DFT results

Q: What does r2SCAN give for MoMg3N3 [Cmcm, no. 63]?
A: The mean phonon frequency ⟨ω⟩ for Mg atoms is 288 1/cm, the mean phonon frequency ⟨ω⟩ for Mo atoms is 208 1/cm and the mean phonon frequency ⟨ω⟩ for N atoms is 491 1/cm.

Q: What does r2SCAN give for Na3RhH6 [Pnma]?
A: The mean phonon frequency ⟨ω⟩ for Na atoms is 158 1/cm, the mean phonon frequency ⟨ω⟩ for Rh atoms is 158 1/cm and the mean phonon frequency ⟨ω⟩ for H atoms is 1054 1/cm.

Task: estimate the r2SCAN+rVV10 result for MnBi6Se10 [R-3m, no. 166].
Answer: mean phonon frequency ⟨ω⟩ for Bi atoms 74 1/cm, mean phonon frequency ⟨ω⟩ for Mn atoms 121 1/cm and mean phonon frequency ⟨ω⟩ for Se atoms 122 1/cm

Task: estimate the r2SCAN+rVV10 result for Rb6OBr4 [R-3c, no. 167].
Answer: mean phonon frequency ⟨ω⟩ for Rb atoms 77 1/cm, mean phonon frequency ⟨ω⟩ for O atoms 256 1/cm and mean phonon frequency ⟨ω⟩ for Br atoms 73 1/cm